compound	space group	case	theory	remark	¹¹B isotropic HFCC [MHz]	¹¹B anisotropic hyperfine constant b (A∥ = a + 2b) [MHz]	¹¹B nuclear quadrupole coupling eQV_zz/h [MHz]	integrated spin magnetization in the atom's Voronoi volume [electrons]
BN	F-43m	Mg on B's site next to interstitial H, charge -1, spin 1/2, about C3v symmetry, nucleus: B with 4 N at 1.51 to 1.61 Å and 1 H at 1.61 Å, 1.61 Å from the atom with the most spin, mean of 3 alike	DD-PBE0 on HSE06 geometries	this charge is never the stable one	2.93	2.19	-0.67	0.003